First-principles data

K₂MoF₆ (C2/m) by r2SCAN+U (remark: the magnetic order is undecided) → largest atomic moment 1.09 μB, magnetisation 0.14 T, lead of parallel spins over the best other order 0.0 meV per magnetic atom
CaNpF₆ (P-6m2) by r²SCAN (remark: the magnetic order is undecided) → largest atomic moment 2.54 μB, magnetisation 0.35 T, lead of parallel spins over the best other order 0.0 meV per magnetic atom
AgRhF6 (R-3) by r2SCAN+rVV10 (remark: the magnetic order is undecided) → largest atomic moment 0.66 μB, magnetisation 0.23 T, size of the spin polarisation at Fermi level 100 %, lead of parallel spins over the best other order 0.0 meV per magnetic atom
Li₂AgO₂ (C2/m) by HSE → largest atomic moment 0.45 μB, magnetisation 0.00 T, lead of parallel spins over the best other order -8 meV per magnetic atom
Li₂Y₂MoO₅ (C2/c) by r2SCAN+U → largest atomic moment 2.19 μB, magnetisation 0.00 T, lead of parallel spins over the best other order -293 meV per magnetic atom
Ni(NH₃)₂Cl₂ (Cm) by HSE06+D3 → largest atomic moment 1.62 μB, magnetisation 0.00 T, lead of parallel spins over the best other order -41 meV per magnetic atom
NaSrFe₂O₆ (P4/mmm) by r²SCAN → largest atomic moment 2.89 μB, magnetisation 0.84 T, size of the spin polarisation at Fermi level 42 %, lead of parallel spins over the best other order 47 meV per magnetic atom
V₂Co₃RhGa₂ (P-4m2) by GGA-PBE → largest atomic moment 1.14 μB, magnetisation 0.46 T, size of the spin polarisation at Fermi level 99 %, lead of parallel spins over the best other order 42 meV per magnetic atom